Simulation summary

Fm-3m SrF2(111) on F-43m GaAs(111)A, fit 3 | r2SCAN+rVV10 with HSE06 band edges | valence offset (film less substrate) -6.20 eV | conduction offset (film less substrate) 1.57 eV
rhombohedral Ga2O3(01-12)/4H SiC(11-20) heterointerface | r2SCAN+rVV10 with HSE06 band edges | valence offset (film less substrate) -2.31 eV | conduction offset (film less substrate) -0.820 eV
TiO2(101) [I4_1/amd]/SnNb2O6(100) heterointerface | r2SCAN+rVV10 with HSE06 band edges | valence offset (film less substrate) -2.72 eV | conduction offset (film less substrate) -1.61 eV
BaZrO3(110)/Bi2Al4O9(100) heterointerface | r2SCAN+rVV10 with HSE06 band edges | valence offset (film less substrate) -0.299 eV | conduction offset (film less substrate) 0.520 eV